Simulation summary

DFT-LDA predicts that the (101) surface of YGeS (P4/nmm) (17.2 Å film) (remark: doubtful) has a density of states N(E) averaged over approximately E_F ± 0.2 eV of 0.267 states/eV per atom.
BLYP predicts that the (11-20) face of rhombohedral Au1 C1 Nb2 (No. 160) (film thickness 9.4 Å) has a calculated energy gap of 0.00 eV.
HISS predicts that neutral interstitial Pt (Pt_i) in tetragonal As1 Pt5 Zn1 (No. 123) (cell size N_atoms = 28) has a density of states N(E) averaged over approximately E_F ± 0.4 eV of 0.348 states/eV per atom.
r²SCAN predicts that a neutral La interstitial in La6ZrO12 (R-3) (38-atom cell) has a max. displacement of host atoms of 0.439 angstrom.